With r²SCAN, we obtain for the (100) surface of KLaTiO4 (P4/nmm) (7.6 Å film) (remark: doubtful: it includes the strain energy of another functional's geometry) an E_surf of 0.9 J m⁻².
Calculations on the (001) surface of FeB (Cmcm) (7.4 Å film) with GGA-PBEsol yield an E_surf of 3.4 J m⁻².
With PET-OMAD-S (machine-learned potential), we obtain for the (11-20) surface of Al2CTe (R3m) (5.4 Å film) an E_surf of 0.7 J m⁻².
Calculations on a (100) slab of HfSiO (P4/nmm) (8.2 Å thick) with GGA-PBEsol yield an E_surf of 1.2 J m⁻².
With GGA-PBE, we obtain for a (001) slab of CoCu2 (I4/mmm) (11.2 Å thick) an E_surf of 1.5 J m⁻².
Calculations on a (001) slab of RuPtGeSi (P2_1) (14.8 Å thick) with LAK (remark: doubtful: it includes the strain energy of another functional's geometry) yield an E_surf of 1.2 J m⁻².
Calculations on a (11-20) slab of PdZn (R-3m) (4.2 Å thick) with LDA yield an E_surf of 1.7 J m⁻².
With MACE-MPA-0 (machine-learned potential), we obtain for the (101) surface of Zr2Fe (I4/mcm) (4.2 Å film) an E_surf of 1.7 J m⁻².
Calculations on a (110) slab of zinc-blende TaC (8.5 Å thick) with WC (remark: doubtful: it includes the strain energy of another functional's geometry) yield an E_surf of 2.5 J m⁻². In experiments on TaC (phase not stated), the mean surface energy is 1.29 J/m² (1373 K).
Calculations on a (010) slab of NiSi (Pmmn) (11.4 Å thick) with GGA-PBEsol yield an E_surf of 1.9 J m⁻².
Calculations on a (010) slab of Zn4S2SeTe (Cm) (6.1 Å thick) with GGA-PBE yield an E_surf of 0.3 J m⁻².
Calculations on a (10-10) slab of IrCo3Ni2 (P-3m1) (8.8 Å thick) with PET-OMat-S (machine-learned potential) yield an E_surf of 2.2 J m⁻².
With GGA-PBEsol, we obtain for the (100) surface of TiWO5 (Pmn21) (5.7 Å film) an E_surf of 0.7 J m⁻².
With WC, we obtain for a (110) slab of Mo (15.7 Å thick) (remark: doubtful: it includes the strain energy of another functional's geometry) an E_surf of 3.2 J m⁻². As measured, Mo (bcc, Im-3m) has a mean surface energy of 2.2 J/m².
With GGA-PBEsol, we obtain for the (001) surface of TaNO (C2/m) (19.2 Å film) an E_surf of 1.3 J m⁻².
Calculations on a (001) slab of rock-salt ScN (9.0 Å thick) with PW91 (remark: doubtful: it includes the strain energy of another functional's geometry) yield an E_surf of 1.3 J m⁻².